With r2SCAN+rVV10, we obtain for C$_{6}$H$_{14}$F$_{2}$N$_{2}$O$_{10}$Sn$_{2}$ in P$\bar{1}$ (remark: doubtful) a hole mass (harmonic mean over directions) of 2.501 m_e. With r2SCAN+D3(BJ), we obtain for CS$_{2}$ in Pbcn a computed band gap of 3.07 eV. With r2SCAN meta-GGA, we obtain for TaNb$_{2}$MoC$_{4}$ in P1 (P1 order) (remark: doubtful: the cells may differ in a second way, such as a distortion that only some of them made, so their differences needn't come from the stated change) a density of states within about 0.4 eV of the Fermi level of 0.283 states/eV per atom and an energy relative to the C2/m order of -7.867 meV/atom. Calculations on CO$_{2}$ in P6$_{3}$22 with DFT-LDA yield a computed band gap of 5.47 eV. With r2SCAN meta-GGA, we obtain for CdSnAsSb in Cc a formation energy of -0.13 eV per atom. With r2SCAN+D3(BJ), we obtain for C$_{4}$H$_{12}$Br$_{6}$O$_{4}$Ta$_{2}$ in P$\bar{1}$ (at 1 GPa) (remark: doubtful) a hole mass (harmonic mean over directions) of 3.933 m_e. Calculations on Cd$_{5}$ZnS$_{3}$Te$_{3}$ in Cm with HSE06 hybrid DFT yield a lattice constant a of 16.18 Å, a lattice constant b of 4.357 Å, a lattice constant c of 10.23 Å, a density of 5.282 g/cm³, a mean distance to the nearest neighbour of 2.566 Å and a β of the conventional cell of 105.3 °. Calculations on In$_{4}$B$_{2}$P$_{3}$As$_{3}$ in P3m1 with GGA-PBEsol yield a formation energy of 0.13 eV per atom. Calculations on BiAlO$_{3}$ in R3m with RPA@r2SCAN yield a formation energy of -2.32 eV per atom. With r2SCAN meta-GGA, we obtain for EuC2 in C2/c a density of states within about 0.2 eV of the Fermi level of 1.894 states/eV per atom, a spin polarisation near the Fermi level of 95.90 %, a shear modulus (Hill average) of 28.34 GPa, a Young's modulus (Hill average) of 72.04 GPa, a largest spin moment on one atom of 6.666 μB and a Poisson's ratio (Hill average) of 0.271. With rev-vdW-DF2, we obtain for Bi$_{2}$Sb$_{2}$S$_{3}$ in R$\bar{3}$m a lattice constant a of 4.143 Å, a lattice constant c of 38.67 Å, a density of 6.565 g/cm³ and a mean distance to the nearest neighbour of 2.839 Å. With AM05, we obtain for Ti$_{3}$Co$_{3}$Ge$_{2}$Si in P$\bar{6}$2m (remark: doubtful: it includes the strain energy of another functional's geometry) a formation energy of -0.74 eV per atom. Calculations on Ca$_{4}$AgO$_{5}$ in I4/m with RPA@r2SCAN yield a formation energy of -2.57 eV per atom. Calculations on Ni8In in I4/mmm (spins ferromagnetic) with GGA-PBEsol yield a magnetic moment of 0.32 μB per atom. Calculations on ordered Rb$_{0.5}$K$_{0.5}$CuC$_{2}$ in P$\bar{4}$m2 (at 6 GPa) with r2SCAN meta-GGA yield a hole mass (harmonic mean over directions) of 2.675 m_e. Calculations on MgCo$_{2}$B$_{2}$ in I4/mmm with HSE06 hybrid DFT yield a computed band gap of 0.00 eV. With EAM (force field), we obtain for Co2Pt5Ni3 in C2/m a lowest optical phonon at the zone centre (negative if imaginary) of 62.00 cm⁻¹. With r2SCAN meta-GGA, we obtain for CdGe$_{3}$Se$_{2}$Te$_{2}$ in R3m a hole mass (harmonic mean over directions) of 0.260 m_e. With PBEsol+DMFT, we obtain for HfMnRhFe in P4$_{2}$22 a largest lasting moment of a d shell in the paramagnet of 3.618 μB and a largest instantaneous moment of a d shell of 3.771 μB. With TM, we obtain for Fe5GaAl2 in P4/mmm a density of states within about 0.4 eV of the Fermi level of 0.948 states/eV per atom, a spin polarisation near the Fermi level of -32.53 % and a largest spin moment on one atom of 2.188 μB. Calculations on BiHBrI in P3m1 with HSE06+D3(BJ) yield a computed band gap of 1.27 eV. Calculations on Co$_{2}$Ag$_{2}$Cu$_{3}$ in R3m (at 9 GPa) with PET-OMat-S (machine-learned potential) yield a volume of 12.6 Å³ per atom. Calculations on NbMo2Se4Te2 in P3m1 with HSE06 hybrid DFT (remark: doubtful: it includes the strain energy of another functional's geometry) yield a formation energy of -0.66 eV per atom. Calculations on RuCo4Al5 in P4/mmm with HSE06 hybrid DFT yield an elastic constant C33 of 393.9 GPa, an elastic constant C44 of 152.8 GPa, a Poisson's ratio (Hill average) of 0.206, a longitudinal speed of sound in a polycrystal of 7.709 km/s, a transverse speed of sound in a polycrystal of 4.688 km/s and an elastic Debye temperature of 681.7 K.